DFT results

C2/m CuAl(001) on Pm-3m NiAl(110) by r2SCAN+rVV10 => work of separation 2.75 J m-2, shortest interatomic distance across the interface 2.34 Å, contact potential Vc -0.126 eV